Simulation summary

Al2InBP4 (space group C2, monoclinic), B-site Ga, on 1 of 6 sublattice sites | optB86b-vdW (remark: doubtful: it includes the strain energy of another functional's geometry) | substitution energy -2.0 eV
intermetallic CaTaIr(1 0 1) slab (space group P4/nmm, tetragonal), 7.5 Å thick layer | vdW-DF-C09 (remark: doubtful: it includes the strain energy of another functional's geometry) | surface energy 1.9 J/m2
Al2Ga6AsSb7 (space group Cm, monoclinic), Sb-site Sn (site 2 of 7), x_Sn = 14.3% | DFT (r2SCAN) | lattice constant a 29.48 Å | lattice constant b 4.259 Å | lattice constant c 7.407 Å | mean distance from the doped site to its 4 nearest neighbours 2.648 Å | change in volume per atom -0.048 %
vanadium tungsten silicide (V6WSi) (space group Pm-3, cubic), vanadium-site Ti, on 1 of 24 sublattice sites | PET-MAD-S 1.6 (machine-learned potential) | substitution energy 0.0 eV
intermetallic Pt2CuAl (space group I4/mmm, tetragonal), neutral Pt vacancy, 32 atoms per supercell, pure elements as reference | DFT (r2SCAN) | defect formation energy 1.9 eV
cesium zinc arsenide (CsZnAs) (space group C2/m, monoclinic), (0 1 0)-oriented surface, 10.4 Å thick layer | LDA+U | electron affinity 2.7 eV
CoAg3Zn4 (space group P4/mmm) | DFT (PBEsol) (remark: without LO-TO splitting) | top optical phonon 246 cm-1
zinc silicate (Zn2SiO4) (space group I-42m, tetragonal), (1 0 0)-oriented surface, 7.1 Å thick layer | DFT-LDA | electron affinity 5.5 eV